First-principles data

Compound & Case & Method & Remark & Result \\
\hline
amorphous In-Ga-O with In:Ga = 3:1 & O atom (bonded to 4 In; 3.55 Å from the defect) at interstitial H (charge +1; as a hydroxyl; nearest metals Ga at 2.4 Å, In at 2.5 Å, Ga at 2.5 Å, In at 2.6 Å and In at 3.3 Å) & DFT-r2SCAN & such values missed their lab check; a learned potential made the glass & nuclear quadrupole coupling constant C_Q of ¹⁷O 2.65 MHz; ηQ 0.60 \\
Si-H bond cleavage in Si(SiH3)(OH)2-H (Si cluster model) by aqueous F⁻ & 3 additional explicit water molecules, 1 M etchant, associative mechanism & ωB97M-V/SMD//B3LYP-D4 & this method missed its lab check & ΔE‡_elec(gas) contribution to ΔG‡ (25 °C) -72.8 kJ/mol; implicit-solvent correction to the activation free energy at 25 °C 80.8 kJ/mol; ZPE correction to the activation free energy at 25 °C 0.7 kJ/mol; thermal enthalpy correction to ΔG‡ (excluding ZPE) at 25 °C -5.2 kJ/mol; entropic barrier −TΔS‡ at 25 °C 64.8 kJ/mol \\